## B2 TiNi in Pm-3m, No. 221
LAK results
spin moment of titanium: 0.00 μ_B
spin moment of nickel: 0.94 μ_B